Computed values

DFT-PBEsol gives trigonal Zr6C in P-31m an average volume per atom of 20.4 Å3/atom.
DFT-PBEsol gives orthorhombic Ba2ScNbO6 in Amm2 (-1.5% equibiaxial strain in (010)) an average volume per atom of 13.6 Å3/atom.
rev-vdW-DF2 predicts that orthorhombic PN2F5 in Immm (remark: doubtful: two programs disagree under rev-vdW-DF2) has an average volume per atom of 14.5 Å3/atom.
MACE-MPA-0 (machine-learned potential) gives orthorhombic BaRh2Sn in Pmmn an average volume per atom of 25.6 Å3/atom.